polar Pca2₁ phase of Hf<sub>0.5</sub>Zr<sub>0.5</sub>O<sub>2</sub> with 6.25 cat.% Lu and compensating vacancies on 1.56% of O sites, (001) layer strained biaxially by -2%, random alloy modelled by a single Hf<sub>15</sub>Zr<sub>15</sub>Lu<sub>2</sub>O<sub>63</sub> SQS, no domain walls, long axis as 1 and polarization direction as 3, fluorite taken as the nonpolar reference by PBEsol (remark: not checked against measurements) => piezoelectric constant e33 -0.71 C/m², piezoelectric constant e31 -0.52 C/m², piezoelectric constant e32 -1.52 C/m², piezoelectric constant e15 0.01 C/m², piezoelectric constant e24 0.84 C/m²
surface obtained from hydroxylated MgO(111) (13.1 bridging OH per nm²) by 6.6 OH-to-Cl substitutions per nm², in-plane supercell area: 0.92 nm2 by r2SCAN+rVV10 (remark: from a provisional projection) => mean Cl-Mg ICOHP (added Cl bonded to 3 Mg) -1.28 eV, mean Cl-Mg bond order ICOBI (added Cl bonded to 3 Mg) 0.15
conversion of surface-bound MoOF<sub>4</sub> and AlH<sub>2</sub> into surface-bound MoOF<sub>3</sub> and AlH<sub>2</sub>F on Mo(110) by RPBE//rev-vdW-DF2 => activation barrier from the separately adsorbed reactants 0.37 eV
Si dangling bond (backed by two Si and one O) with added F near the interface of HfO2/SiO2 on Si(001), distance from interface 1 0.6 Å, within Si, upper (001) face adjoining SiO<sub>2</sub> by r2SCAN (remark: one site in one model; the site was built around H, so may be tight; a lower structure may be missing; not checked against measurements) => binding energy (positive if bound) relative to a free F atom (charge 0 before and after) 6.14 eV, binding energy (positive if bound) relative to a free F atom (Fermi level at the VBM of Si) 6.03 eV, binding energy (positive if bound) relative to a free F atom (Fermi level at mid-gap of Si) 6.14 eV, binding energy (positive if bound) relative to a free F atom (Fermi level at the CBM of Si) 6.14 eV